| Formula | Space group | Functional | Inverse effective dielectric constant (1/ε∞ − 1/ε_0) for carrier cooling |
|---|---|---|---|
| monoclinic SnZnNa2Se4 | C2 | r2SCAN+rVV10 | 0.0831 |
| rhombohedral Au3K3As2 | R-3m | r2SCAN+rVV10 | 0.0454 |